Computed values

dichromium nitride (space group P3̄1m, trigonal)
functional: BLYP
formation energy: -0.32 eV/atom
measured: formation enthalpy = -25.2 kcal/mol, or -0.364 eV/atom (hexagonal)

rutile TiO2 (space group P42/mnm)
functional: MACE-MPA-0 (a learned potential that was trained on PBE), at its own relaxed structure and not DFT's
formation energy: -2.94 eV/atom
measured: formation enthalpy = -945 kJ/mol, or -3.26 eV/atom (rutile, 298 K)

barium tetratitanate (space group Pmmn, orthorhombic)
functional: r2SCAN+rVV10
formation energy: -3.42 eV/atom

PtMo (space group Pmma, orthorhombic)
functional: r2SCAN, corrected for spin-orbit coupling
formation energy: -0.34 eV/atom

Ca3Fe2Si3O12 (space group Ia-3d)
functional: LAK
formation energy: -2.93 eV/atom
measured: formation enthalpy = -5758.9 kJ/mol (andradite, 298 K)

potassium hexaboride (space group Pm3̄m, cubic)
functional: vdW-DF-cx
formation energy: -0.04 eV/atom

sodium nitrite (space group Imm2, orthorhombic)
functional: r2SCANh
formation energy: -0.92 eV/atom
measured: formation enthalpy = -359 kJ/mol (rhombic, 298 K)

perovskite BaZrS3 (space group Pnma)
functional: RPBE
formation energy: -1.78 eV/atom